Computed values

Formula, Space group, System, observed, Theory, Result
C15 Zn2Zr, Fd-3m, -, -, MACE-MPA-0 (machine-learned potential), lowest Γ-point phonon frequency excluding acoustic modes (imaginary reported as negative) 92.78 cm^-1
Heusler InAg2Li, -, -, -, MACE-MPA-0 (machine-learned potential), lowest Γ-point phonon frequency excluding acoustic modes (imaginary reported as negative) 82.58 cm^-1
ordered Ba0.5Sr0.5Mg2Bi2, P-3m1, -, -, PET-MAD-S 1.6 (machine-learned potential), lowest Γ-point phonon frequency excluding acoustic modes (imaginary reported as negative) 35.50 cm^-1
Al4PN3, P-43m, -, -, PET-MAD-S 1.6 (machine-learned potential), lowest Γ-point phonon frequency excluding acoustic modes (imaginary reported as negative) 269.3 cm^-1
SnGe, I-4m2, -, -, PET-OMat-S (machine-learned potential), lowest Γ-point phonon frequency excluding acoustic modes (imaginary reported as negative) 60.54 cm^-1
AuCuBrI, Pmm2, -, -, PBEsol, lowest Γ-point phonon frequency excluding acoustic modes (imaginary reported as negative) -28.06 cm^-1
BN, -, "nanosheet, uniaxial ε = +1.2% along the shortest lattice translation", -, PBE, lowest Γ-point phonon frequency excluding acoustic modes (imaginary reported as negative) 805.6 cm^-1
perovskite YGaO3, Pnma, -, -, PBEsol, "lowest Γ-point phonon frequency excluding acoustic modes (imaginary reported as negative) 101.1 cm^-1; relative permittivity εr (electronic contribution, averaged over directions) 4.563; zero-frequency electronic refractive index (directional average) 2.136"
MoSnS4, P-6m2, "uniaxial [0001] strain of +4.5%, laterally clamped", -, LDA, lowest Γ-point phonon frequency excluding acoustic modes (imaginary reported as negative) -32.09 cm^-1
Bi2TiAlO6, P4/mmm, -, -, PBEsol, lowest Γ-point phonon frequency excluding acoustic modes (imaginary reported as negative) -159.6 cm^-1
ferroelectric LiNbO3, R3c, -1% uniaxial strain along [1-100], "unstrained LiNbO3 (R3c): electronic permittivity = 4.5 (single crystal, at 1060 nm, square of refractive index at 1.06 um), refractive index = 2.29 (single crystal, at 633 nm, listed as n0)", r²SCAN, "lowest Γ-point phonon frequency excluding acoustic modes (imaginary reported as negative) 156.7 cm^-1; relative permittivity εr (electronic contribution, averaged over directions) 4.905; zero-frequency electronic refractive index (directional average) 2.215"
CoTe, P63/mmc, +1.5% biaxial strain in the (0001) plane, -, MACE-MPA-0 (machine-learned potential), lowest Γ-point phonon frequency excluding acoustic modes (imaginary reported as negative) 58.13 cm^-1
Al3Mg, Cmmm, (001) plane strained biaxially by -1.5%, -, PBEsol, lowest Γ-point phonon frequency excluding acoustic modes (imaginary reported as negative) 128.0 cm^-1
LiTaO3, P4/mbm, -, "LiTaO3 (R3c): electronic permittivity = 4.5 (single crystal, in the basal plane, 300 K, infrared reflectivity fit)", PBEsol, "lowest Γ-point phonon frequency excluding acoustic modes (imaginary reported as negative) -194.6 cm^-1; relative permittivity εr (electronic contribution, averaged over directions) 5.463"
γ-CuTi, P4/nmm, at a pressure of 6 GPa, -, PBE, lowest Γ-point phonon frequency excluding acoustic modes (imaginary reported as negative) 185.7 cm^-1
ordered Si0.5Ge0.5, P-6m2, uniaxial strain ε = +2% along [11-20], -, Tersoff (force field), lowest Γ-point phonon frequency excluding acoustic modes (imaginary reported as negative) 122.8 cm^-1
ordered Sn0.5Si0.5, Pmma, -, -, BLYP, lowest Γ-point phonon frequency excluding acoustic modes (imaginary reported as negative) 70.81 cm^-1
VNbN2, Pmm2, -, -, PBEsol, lowest Γ-point phonon frequency excluding acoustic modes (imaginary reported as negative) 263.7 cm^-1
ordered In0.75Ga0.25P0.25Sb0.75, Pmm2, -, -, PBEsol, lowest Γ-point phonon frequency excluding acoustic modes (imaginary reported as negative) 34.69 cm^-1
ordered In0.5Al0.5P0.5As0.5, Pmm2, at a pressure of 1 GPa, -, PBE, lowest Γ-point phonon frequency excluding acoustic modes (imaginary reported as negative) 78.18 cm^-1
Hg3Se2Te, Imm2, -, -, SevenNet-l3i5 (machine-learned potential), lowest Γ-point phonon frequency excluding acoustic modes (imaginary reported as negative) 21.12 cm^-1
NbP, P63/mmc, -, -, PBEsol, lowest Γ-point phonon frequency excluding acoustic modes (imaginary reported as negative) 157.6 cm^-1
cubic CaF2, -, (001) plane strained biaxially by -1%, -, WC, lowest Γ-point phonon frequency excluding acoustic modes (imaginary reported as negative) 266.0 cm^-1
CdHgZn6S8, P3m1, -, -, PET-OMAD-S (machine-learned potential), lowest Γ-point phonon frequency excluding acoustic modes (imaginary reported as negative) 20.32 cm^-1
HfSi, Cmmm, -, -, MACE-MPA-0 (machine-learned potential), lowest Γ-point phonon frequency excluding acoustic modes (imaginary reported as negative) 29.90 cm^-1
PbAl7, P4/mmm, -, -, BLYP, lowest Γ-point phonon frequency excluding acoustic modes (imaginary reported as negative) -44.70 cm^-1
Ge4NF4Cl, Cm, -, -, rVV10, lowest Γ-point phonon frequency excluding acoustic modes (imaginary reported as negative) 11.15 cm^-1
ScNbO4, P-4m2, -, -, PET-OMAD-S (machine-learned potential), lowest Γ-point phonon frequency excluding acoustic modes (imaginary reported as negative) -130.7 cm^-1
θ-Al2O3, -, uniaxial strain ε = +2% along [001], "unstrained Al2O3 (corundum, R-3c): refractive index = 1.76 (average value); unstrained Al2O3 (phase not stated): electronic permittivity = 3.1 (square of refractive index)", PBEsol, "lowest Γ-point phonon frequency excluding acoustic modes (imaginary reported as negative) 189.3 cm^-1; relative permittivity εr (electronic contribution, averaged over directions) 3.210; zero-frequency electronic refractive index (directional average) 1.792"
La2Rb2Sb2O, Imm2, -, -, MACE-MPA-0 (machine-learned potential), lowest Γ-point phonon frequency excluding acoustic modes (imaginary reported as negative) -82.65 cm^-1
ZnBe3S3Se, R3m, -, -, PET-OMat-S (machine-learned potential), lowest Γ-point phonon frequency excluding acoustic modes (imaginary reported as negative) 70.30 cm^-1
Zr4V4W3Re, C2/m, -, -, PET-OMat-S (machine-learned potential), lowest Γ-point phonon frequency excluding acoustic modes (imaginary reported as negative) 89.10 cm^-1